{"compound": "H-passivated Si(001)-(2×1)", "system": "reaction SiHCl(g) + H* → SiH2Cl* (insertion in a surface bond) at a surface Si atom, 2.36 nm² cell", "method": "ωB97M-V//r2SCAN+rVV10", "remark": "not checked against measurements", "ΔE_ads before reaction (negative if bound) [eV]": -0.72, "ΔE_rxn from the separated reactants to the product [eV]": -2.24}